[RPBE] Sn at the Σ3 (112)[1-10] symmetric tilt grain boundary in fcc Rh, one solute atom per 0.71 nm² (remark: the same calculation in r2SCAN missed its lab check): impurity segregation energy from substitutional solution in bulk rhodium, energetically most favourable site (negative if bound) = -0.31 eV